Calculations on O 1s in Ba2 O4 V1 [P21/c] with HSE06 yield a binding energy from the valence band top of 528.63 eV.
Calculations on Ta 4f7/2 in M-gadolinium orthotantalate with HSE06 yield a binding energy from the valence band top of 22.48 eV.
With r2SCAN, we obtain for the W 4f core level of WO3 [P21/c] (reference: tungsten, in space group 229) a binding energy from the valence band top of 33.05 eV, a binding energy shift of 1.65 eV, an initial state part of the shift of 0.21 eV and a screening part of the shift of 1.44 eV.
Calculations on Ca 2p3/2 in Ca1 O5 V2 [Pmmn] with HSE06 yield a binding energy from the valence band top of 344.31 eV.